Calculated properties

1. α-cristobalite SiO2(101) surface with 4.9 NH2/nm², band of the rock of NH2 bonded to Si (mixed with the motion of the slab's own bonds; 7 modes per cell) at the reacting site before the step N-H* + HfCl4 → N-HfCl3* + HCl, 1.6 nm² cell: DFT (PBEsol) (remark: not checked against measurements; one of several forms of this termination; rough, from few k-points) infrared intensity (per cell, summed over both in-plane directions) 850 km/mol